## baddeleyite-type hafnium oxide, complex formed by the H interstitial and a La substitutional on Hf, q = 0
DFT (r2SCAN) results
remark: such values missed their lab check
initial-state O 1s binding-energy shift from the perfect crystal (one atom 5.2 Å from the defect's centre): -0.21 eV